First-principles data

InGa5P4As2 (C222), neutral Ga vacancy (site 2 of 3), 24-atom cell
functional: HSE06
calculated maximum gap around the Fermi energy: 1.328 eV
calculated E$_{LUMO}$ − E$_{HOMO}$: 0.000 eV